When the (110) surface of ZrIr2Zn (Fm-3m) is calculated with r²SCAN, the surface energy σ is 2.1 J/m2.

We ran r2SCAN+rVV10, against HSE06's band edges on a P dopant on a S site in zinc-blende ZnS and found that its acceptor ionisation energy (E$_{A}$ − E$_{V}$) is 1.12 eV, its ionization energy of the deepest defect level, measured from the nearer band edge is 1.12 eV and its acceptor-related emission peak energy is 1.96 eV.

We ran r2SCAN+rVV10 on Nb$_{3}$Mo$_{3}$TlIn$_{2}$B$_{6}$ (Pmmn, no. 59) (ISPIN = 1) and found that its mass per unit volume is 8.43 g/cm^3, its cohesion energy is 6.12 eV/atom and its DOS at E$_{F}$ is 0.353 per eV per atom.

We ran r²SCAN on Ti$_{5}$Nb$_{3}$B$_{8}$C$_{4}$ (R$\bar{3}$m, no. 166) and found that its average volume per atom is 10 Å3/atom.

When LiCoH$_{3}$ (Pm$\bar{3}$m, no. 221) is calculated with r²SCAN, the magnetic moment is 0.2 μB/atom.

When the NaB$_{6}$ (001) surface (Cmmm, no. 65) is calculated with RPBE, the RPBE molecular adsorption energy of N$_{2}$ is -0.18 eV.

When KLi5Nb6O12 (P-3m1) is calculated with r²SCAN, the crystal elongation from the Wulff construction is 1.

We ran r2SCAN+rVV10 on Ga$_{2}$AlS$_{4}$ (R$\bar{3}$m, no. 166) and found that its average volume per atom is 20 Å3/atom.

We ran r²SCAN on manganese arsenide (MnAs) (Fm$\bar{3}$m, no. 225) and found that its energy above the lowest-energy combination of other phases is 49 meV/atom and its DOS at E$_{F}$ is 0.30 per eV per atom.

When MnReAsO$_{7}$ (P$\bar{3}$, no. 147) is calculated with r2SCAN+U+rVV10, the magnetic moment is 0.0 μB/atom.

When the beta-tungsten monoboride (111) surface is calculated with PBEsol, the surface energy σ is 2.6 J/m2.

We ran r2SCAN+rVV10 on GeTa4S8 (P63/mmc) and found that its G is 47 GPa and its Young's modulus is 115 GPa.

We ran r²SCAN on CsSc$_{3}$Ir$_{11}$Sb$_{2}$ (P4/mmm, no. 123) and found that its bulk modulus K is 99 GPa.

We ran r2SCAN0 on MgAl$_{15}$Hf$_{7}$AsO$_{40}$ (Pm, no. 6) and found that its mass per unit volume is 5.66 g/cm^3 and its energy above the lowest-energy combination of other phases is 113 meV/atom.

We ran r²SCAN on CuPdO2 (Pmna) and found that its average volume per atom is 12 Å3/atom.

We ran r²SCAN on silica (SiO$_{2}$) (I$\bar{4}$2d, no. 122) and found that its ΔE$_{f}$ is -2.9 eV/atom. Measurements on SiO2 (alpha, P3121) find a formation enthalpy of -910.94 kJ/mol, or -3.1471 eV/atom (298 K).

We ran r²SCAN on V$_{4}$CoNi$_{3}$Cu$_{4}$ (P4mm, no. 99) and found that its magnetic moment is 0.0 μB/atom.

When Na2Gd2HfSi3O12 (Ibca) is calculated with r²SCAN, the G is 61 GPa and the Young's modulus is 158 GPa.

When Cs$_{7}$Sc$_{15}$S$_{18}$ (R$\bar{3}$, no. 148) is calculated with r2SCAN+rVV10 (remark: the magnetic order is undecided), the magnetic moment is 0.0 μB/atom.

When calcium peroxide (CaO$_{2}$) (C2/c, no. 15) is calculated with r2SCAN+rVV10, the mass per unit volume is 3.19 g/cm^3, the energy above the lowest-energy combination of other phases is 7 meV/atom and the cohesion energy is 4.86 eV/atom. In experiments on CaO2 (I4/mmm), the density is 3.23 g/cm³.

We ran r²SCAN on HfNTe (P2/c, no. 13) and found that its mass per unit volume is 7.06 g/cm^3, its energy above the lowest-energy combination of other phases is 44 meV/atom and its cohesion energy is 5.80 eV/atom.

When Tl$_{2}$HoInS$_{4}$ (R$\bar{3}$m, no. 166) is calculated with HSE06 (remark: 4f levels left out), the computed E$_{g}$^dir is 2.24 eV and the bandgap calculated with spin–orbit coupling (SOC) is 1.54 eV.

We ran r²SCAN on the (010) surface of CuGa2PN4 (Pmn21) and found that its surface energy σ is 1.6 J/m2.

We ran r2SCAN+rVV10 on BiAsO$_{3}$ (P2$_{1}$/c, no. 14) and found that its bulk modulus K is 39 GPa.